Formula	Space group	Method	net spin moment [μB per atom]
LiOH	I41/acd, no. 142	r²SCAN	0.00